DFT results

compound & space group & system & method & result \\
\hline
tetragonal ScHf$_3$Ir$_{12}$ & #123 & neutral He interstitial, 32 atoms/cell & rev-vdW-DF2 & density of states within about 0.4 eV of the Fermi level 0.746 states/eV per atom \\
tetragonal LaIrCoSi$_2$ & #119 & neutral Si on the Co site, 25 atoms/cell & PBEsol & density of states within about 0.4 eV of the Fermi level 0.553 states/eV per atom \\
tetragonal SrMgIrGe$_2$ & #119 & Pb dopant on a Ge site, 1/10 substitution & r²SCAN & density of states within about 0.4 eV of the Fermi level 0.530 states/eV per atom \\
orthorhombic UWB$_4$ & #65 & neutral O interstitial, 24 atoms/cell & HSE06 & density of states within about 0.4 eV of the Fermi level 0.234 states/eV per atom; spin polarisation near the Fermi level -1.54 %; largest spin moment on one atom 1.596 μB \\
tetragonal YAu$_2$Al$_2$ & #139 & - & HSE06 & density of states within about 0.4 eV of the Fermi level 0.410 states/eV per atom \\
Y4SiSeS2 & P2/m & N substituting for S (site 1 of 2), 12.5% N & PBEsol & density of states within about 0.4 eV of the Fermi level 0.312 states/eV per atom \\
NiAs-type PtSn & #194 & Ge dopant on a Sn site, dopant: Ge, 12.5% & optB88-vdW & density of states within about 0.4 eV of the Fermi level 0.390 states/eV per atom \\
Ba2Ag4Sn3Bi & P-4m2 & - & mBEEF & density of states within about 0.4 eV of the Fermi level 0.439 states/eV per atom \\
Sc4P3Te & P63/mmc & Ta substituting for Sc (3-fold site), 3.12% Ta & r²SCAN+SOC & density of states within about 0.4 eV of the Fermi level 0.301 states/eV per atom \\
tetragonal Pd$_3$Sn & #139 & - & HSE12s & density of states within about 0.4 eV of the Fermi level 0.282 states/eV per atom \\
hexagonal Sr$_5$Ga$_2$Al$_3$Sn & #187 & neutral Al on the Ga site, 33 atoms/cell & HLE17 & density of states within about 0.4 eV of the Fermi level 0.353 states/eV per atom \\
Hf3ZrCo4 & R-3m & - & PBEsol & density of states within about 0.4 eV of the Fermi level 0.991 states/eV per atom; spin polarisation near the Fermi level -5.17 %; largest spin moment on one atom 0.637 μB \\
tetragonal TiNi$_4$Al$_5$ & #123 & Ag dopant on a Ni site (site 2 of 2), 1/16 substitution & rMS-RPBEl & density of states within about 0.4 eV of the Fermi level 0.478 states/eV per atom \\
cubic NbNi$_2$ & #227 & Ti dopant on a Nb site, 1/8 substitution & r²SCAN & density of states within about 0.4 eV of the Fermi level 0.980 states/eV per atom; spin polarisation near the Fermi level 8.87 % \\
monoclinic Sc$_4$CuTe & #11 & I dopant on a Te site, 1/4 substitution & r²SCAN & density of states within about 0.4 eV of the Fermi level 0.945 states/eV per atom \\
hexagonal LaPt$_3$Al$_2$ & #191 & - & r²SCAN & density of states within about 0.4 eV of the Fermi level 0.349 states/eV per atom \\
monoclinic MnFe$_2$Pt$_2$Ni$_5$ & #12 & - & r²SCAN+rVV10 & density of states within about 0.4 eV of the Fermi level 0.557 states/eV per atom; spin polarisation near the Fermi level -46.91 %; largest spin moment on one atom 3.712 μB \\
AlB2-type MgB$_2$ & - & - & N12 & density of states within about 0.4 eV of the Fermi level 0.222 states/eV per atom \\
orthorhombic Ba$_2$AgZn$_3$In$_4$ & #21 & Cd dopant on an In site (site 2 of 3), 1/12 substitution & PBEsol & density of states within about 0.4 eV of the Fermi level 0.540 states/eV per atom \\
hexagonal Ru$_2$B$_3$ & #194 & Ge dopant on a Ru site, 1/16 substitution & BEEF-vdW & density of states within about 0.4 eV of the Fermi level 0.268 states/eV per atom \\
trigonal MgSc$_2$Pd$_3$ & #164 & - & r²SCAN & density of states within about 0.4 eV of the Fermi level 0.551 states/eV per atom \\
orthorhombic Sr$_2$MgGa$_3$Al$_4$ & #21 & Ca dopant on a Sr site, 1/6 substitution & r²SCAN & density of states within about 0.4 eV of the Fermi level 0.241 states/eV per atom \\
monoclinic Mo$_5$Al & #12 & - & optB88-vdW & density of states within about 0.4 eV of the Fermi level 0.643 states/eV per atom \\
CaPtGa6 & P4/mmm & Co substituting for Pt, 1 in 4 & r²SCAN & density of states within about 0.4 eV of the Fermi level 0.289 states/eV per atom \\